DFT results

MACE-MPA-0 (machine-learned potential) run on Ba₂YAlO₅ in Imma, No. 74 finished: formation energy = -3.2 eV/atom